compound & space group & system & functional & remark & result \\
\hline
amorphous In-Ga-Zn oxide (In:Ga:Zn = 5:1:3) & - & Zn atom (bonded to 4 O; 2.71 Å from the defect) at an O vacancy (charge 0; the missing O was bonded to 3 In and 1 Zn; nearest metals In at 1.7 Å, In at 1.8 Å, In at 2.7 Å, Zn at 2.7 Å and In at 3.6 Å) & r²SCAN & not checked against measurements; a learned potential made the glass; with the core hole its sign may differ & initial-state Zn 1s binding-energy shift (relative to its element's mean in the defect-free film) 0.18 eV; initial-state Zn 1s binding-energy shift (relative to the same atom without the defect) 0.24 eV \\
CNH2* → NH2* + C* on Al-terminated γ-TiAl(110) & - & - & harmonic transition-state theory on rev-vdW-DF2 & this method missed its lab check on barriers & log10 of the forward rate constant in s⁻¹ (200 °C) 6.6; log10 of the forward rate constant in s⁻¹ (300 °C) 7.8; log10 of the forward rate constant in s⁻¹ (400 °C) 8.6; log10 of the backward rate constant in s⁻¹ (300 °C, per site at unit coverages) 1.2 \\
Mo(NH3)F5* → Mo(NH3)F4* + F* on the Mo/N-terminated β-Mo2N(001) surface & - & - & optB88-vdW//rev-vdW-DF2 & the same calculation in rev-vdW-DF2 missed its lab check & activation barrier from the adsorbed reactant 0.19 eV \\
the reaction Al(hfac)* → Al* + hfac* on Ir(111) & - & hfac: hexafluoroacetylacetonate & r²SCAN+rVV10//rev-vdW-DF2 & this method puts whole depositions too far uphill & reaction energy (each species adsorbed separately) 1.29 eV \\
As1 Pd5 & C2/m & r²SCAN geometry, a < b < c setting & r²SCAN + SOC & - & product ρλ of resistivity and mean free path (constant mean free path, from the conductivity's mean over directions) 16.0 ×10⁻¹⁶ Ω m² \\
gaseous AlFCl & - & name: chlorofluoroaluminium & binary-encounter-Bethe (BEB) theory on Hartree-Fock orbitals with an ωB97M-V threshold & not checked against measurements & total electron-impact ionization cross section at 70 eV 6.65 Å²; total electron-impact ionization cross section at 100 eV 6.46 Å²; total electron-impact ionization cross section at 200 eV 5.14 Å²; total electron-impact ionization cross section at 500 eV 3.04 Å²; total electron-impact ionization cross section at 1000 eV 1.85 Å² \\
adsorbate-free α-Al2O3(0001) & - & etch step *Al + *OH + HCl(g) → *Al-Cl + H2O(g) (HCl turning OH into H2O; once the site has reacted with 1 HCl), simulation cell with a 1.37 nm² cross-section parallel to the surface & transition-state theory on ωB97M-V//r²SCAN+rVV10 & not checked against measurements; a barrierless path may exist; the barrier may be largely the molecule's release from another site; the products lie above the transition state & log10 of the rate of crossing the barrier in s⁻¹ (from the gas at 1 Torr, per free site, 250 °C) 3.7; log10 of the rate of crossing the barrier in s⁻¹ (from the gas at 1 Torr, per free site, 600 °C) 3.1; log10 of the rate constant of crossing the barrier in s⁻¹ (from the adsorbed state, 25 °C) 1.9; log10 of the rate constant of crossing the barrier in s⁻¹ (from the adsorbed state, 250 °C) 6.4; log10 of the rate constant of crossing the barrier in s⁻¹ (from the adsorbed state, 600 °C) 8.8 \\
Ru & Fm-3m & Mo on Ru's site at the intrinsic stacking fault on (111) & r²SCAN (VASP) & - & Bader charge of Mo (on the site nearest the fault plane) 0.9 e; shortest Mo-Ru distance (on the site nearest the fault plane) 2.622 Å; displacement of Mo off its site (on the site nearest the fault plane) 0.00 Å; Bader charge of Mo (far from the fault) 0.8 e; shortest Mo-Ru distance (far from the fault) 2.688 Å; displacement of Mo off its site (far from the fault) 0.00 Å \\
TiCl4 + H2O2 → Ti(OOH)Cl3 + HCl (gas-phase protonolysis) & - & - & transition-state theory with Eckart tunneling on r²SCAN-D4//ωB97X-D3(BJ) & the same calculation in ωB97M-V missed its lab check on rates & log10 of the rate constant in cm³ molecule⁻¹ s⁻¹ (100 °C, high-pressure limit) -15.4; log10 of the rate constant in cm³ molecule⁻¹ s⁻¹ (200 °C, high-pressure limit) -15.1; log10 of the rate constant in cm³ molecule⁻¹ s⁻¹ (300 °C, high-pressure limit) -14.9; log10 of the rate constant in cm³ molecule⁻¹ s⁻¹ (400 °C, high-pressure limit) -14.7 \\
Lu1 Ni1 Pb1 & P-62m & DFT-r2SCAN optimised crystal structure & LAK & - & ballistic conductance per area (across the (0001) plane) 0.518 ×10¹⁵ S/m²; ballistic conductance per area (across the (10-10) plane) 0.159 ×10¹⁵ S/m²; ballistic conductance per area (across the (11-20) plane) 0.155 ×10¹⁵ S/m²; ballistic conductance per area (across the (10-11) plane) 0.467 ×10¹⁵ S/m² \\
2H-MoS2 & - & Cl-on-S substitution (ClS) & HSE06 & a charge may not be stable; this method missed its lab check & transition level above valence band (0/-1) 1.44 eV; transition level below conduction band (0/-1) 0.01 eV \\
ScNiSn & Pnma & r2SCAN structure, axes b < a < c & r²SCAN + SOC + Boltzmann transport with a constant mean free path & the same calculation in r2SCAN missed its lab check; so anisotropic that a polycrystal's value can lie far from the mean & apparent carrier density from the size of the mean Hall coefficient at 295 K 1.72 ×10²² cm⁻³; Hall mobility at 295 K per nm of mean free path 2.02 cm²/(V s) \\